DFT results

atomic H adsorbed on Mo(110) precovered with 1.1 PhMe per nm², lateral cell area: 1.75 nm²; rev-vdW-DF2 (remark: this method missed its lab check on clean surfaces); formation energy (against H2(g)) -0.72 eV
atomic H adsorbed on Al/Sc-terminated Al3Sc(111) precovered with 2.5 (MeCp) per nm², 2.03 nm² cell; r²SCAN+rVV10//rev-vdW-DF2 (remark: the same calculation in rev-vdW-DF2 missed its lab check on clean surfaces; the surface itself rearranges; may include a further rebuilding of the surface); formation energy (against H2(g)) -0.40 eV
adsorbed CH3CH(CH3)NH on Al-terminated NiAl(100); rev-vdW-DF2 (remark: this method missed its lab check); formation energy (against CH4(g), NH3(g) and H2(g)) 0.12 eV
Pt(PF3)2 adsorbed on Pt(111); r²SCAN+rVV10//rev-vdW-DF2 (remark: the same calculation in rev-vdW-DF2 missed its lab check; some starts fell apart, so it may be short-lived); formation energy (against Pt(s), HF(g), PH3(g) and H2(g)) -6.10 eV
TiI on Al-terminated Al3Ti(110) with 5.7 preadsorbed Al(CH3) per nm², lateral cell area: 1.4 nm²; r²SCAN+rVV10//rev-vdW-DF2 (remark: the same calculation in rev-vdW-DF2 missed its lab check on clean surfaces; the layer rearranges into a lower form than its reference; the search may have missed a lower arrangement of the layer); formation energy (against Ti(s), HI(g) and H2(g)) -2.22 eV; change in adsorption energy from the clean surface (positive if weaker) -0.28 eV
HCOO adsorbed on a (211) iridium surface already carrying 1.6 acetylacetonate groups per square nanometer, 1.82 nm² cell, acac: acetylacetonate; optB88-vdW//rev-vdW-DF2 (remark: the same calculation in rev-vdW-DF2 missed its lab check on clean surfaces; the layer rearranges into a lower form than its reference; the search may have missed a lower arrangement of the layer); formation energy (against H2O(g), CH4(g) and H2(g)) 0.33 eV
O interstitial near the o-Hf0.5Zr0.5O2(100)/a-SiO2 interface, 0.4 Å into the orthorhombic Hf0.5Zr0.5O2 from interface 2, bonded to 1 Hf + 1 Si + 1 Zr at charge +2, bonded to 1 Hf + 1 Si + 1 Zr at charge -2, Fermi level at the VBM of orthorhombic Hf0.5Zr0.5O2, against O2 molecules; HSE06 hybrid DFT (remark: one site in one model; its rebonding leaves an atom further out short of a bond; the defect moves or rebonds away from this site; its depth differs with its charge; not checked against measurements); formation energy (charge +2) -2.13 eV
Zr(cyclo[C(CH2)CHCHCHCH])(CH3O)(MeCp)(CH3) adsorbed on Al-terminated D023-ZrAl3(110); optB88-vdW//rev-vdW-DF2 (remark: the same calculation in rev-vdW-DF2 missed its lab check); formation energy (against Zr(s), CH4(g), H2O(g) and H2(g)) 9.70 eV
interstitial O near the interface of SiO2 on Si(111), 0.9 Å into the Si from interface 1, bonded to 2 Si at charge 0, Fermi level at the VBM of Si, against O2 molecules; HISS (remark: one site in one model; the defect moves or rebonds away from this site; not checked against measurements); formation energy (charge 0) -3.50 eV
SiH2 adsorbed on Si-terminated IrSi(011) (axes b < a < c) carrying 15.3 preadsorbed Si per nm², lateral cell area: 1.57 nm²; rev-vdW-DF2 (remark: this method missed its lab check on clean surfaces; the surface itself rearranges; the layer is metastable); formation energy (against SiH4(g) and H2(g)) -0.78 eV
an N vacancy near the interface of SiO2 on GaN(1-100), 1.7 Å into the GaN from interface 1, at a site bonded to 4 Ga, Fermi level at the VBM of GaN, against N2 molecules; r2SCAN meta-GGA (remark: one site in one model; includes a wider rearrangement of the stack; not checked against measurements); formation energy (charge +3) 1.21 eV; formation energy (charge -1) 6.05 eV
H interstitial near the amorphous La2O3/amorphous SiO2 interface, depth of 4.0 Å in amorphous La2O3 from interface 1, 1 O neighbor(s) in charge state +2, 2 La neighbor(s) in charge state -1, EF = E_VBM of a-La2O3, referenced to molecular H2; HSE06 hybrid DFT (remark: one site in one model; not checked against measurements); formation energy (charge +1) -3.35 eV
near-interface V_Si at SiO2/4H-SiC(11-20), 3.8 Å into the 4H-SiC from interface 1, at a site bonded to 4 C, Fermi level at the VBM of 4H-SiC, against Si; r2SCAN meta-GGA (remark: one site in one model; not checked against measurements); formation energy (charge -1) 8.46 eV; formation energy (charge -2) 10.48 eV; formation energy (charge -3) 13.00 eV; formation energy (charge -4) 16.03 eV
interstitial O near the Ge(001)/HfO2 interface, 7.2 Å into the Ge from interface 2, the lower (001) face of Ge against HfO2, bonded to 2 Ge at charge 0, Fermi level at the VBM of Ge, against O2 molecules; HSE06 hybrid DFT (remark: one site in one model; not checked against measurements); formation energy (charge 0) -1.23 eV
interstitial Cu near the interface of amorphous Al2O3 on amorphous InGaZnO4, 1.2 Å into the amorphous InGaZnO4 from interface 1, bonded to 4 O at charge +3, bonded to 3 O at charge +1, Fermi level at the VBM of amorphous InGaZnO4, against fcc Cu; HISS (remark: one site in one model; a hybrid's energy for a metal is a doubtful reference; not checked against measurements); formation energy (charge +2) -4.95 eV; formation energy (charge +1) -2.51 eV
HfO2/GaN(0001) interface with a nearby nitrogen vacancy, 1.5 Å into the GaN from interface 1, the Ga face, (0001), of GaN against HfO2, at a site bonded to 4 Ga, Fermi level at the VBM of GaN, against N2 molecules; HSE06 hybrid DFT (remark: one site in one model; the defect moves or rebonds away from this site; includes a wider rearrangement of the stack; not converged with the cell's size; not checked against measurements); formation energy (charge +3) -4.17 eV